Computed values

[r²SCAN ΔSCF on r²SCAN+rVV10 geometries] hydroxylated monoclinic HfO₂(1̄11) surface (2.3 terminal OH/nm², 2.3 bridging OH/nm²), surface O atom (bonded to 3 Hf, and to Si of the adsorbate; 1.1 Å below the adsorbate-free surface's top heavy atom) beside intact adsorbed SiH3(NiPr2), θ = 0.76 nm⁻² (remark: its lab check passed, but had no case like this): core-level O 1s binding energy (from the vacuum level of the adsorbate-free surface, calibrated to one measured line) = 535.97 eV, core-level O 1s binding-energy shift (relative to the substrate's own line) = 0.76 eV, initial-state part of the O 1s shift (relative to the substrate's own line) = 0.48 eV, final-state (screening) part of the O 1s shift (relative to the substrate's own line) = 0.28 eV
[PBEsol ΔSCF on r²SCAN+rVV10 geometries] OH-terminated α-cristobalite SiO₂(101) bearing 4.9 single Si–OH groups per square nanometer, surface O atom (bonded to Si, and to Hf of the adsorbate; 0.3 Å below the adsorbate-free surface's top heavy atom) beside the adsorbed product of the step O-Hf(OMe)3* + H2O → O-Hf(OH)(OMe)2* + MeOH (earlier: Hf(OMe)4 monomer binds at O-H and loses OMe as MeOH), θ = 0.61 nm⁻² (remark: its lab check passed, but had no case like this; the product may have lower forms): core-level O 1s binding energy (from the vacuum level of the adsorbate-free surface, calibrated to one measured line) = 537.03 eV, core-level O 1s binding-energy shift (relative to the substrate's own line) = -0.91 eV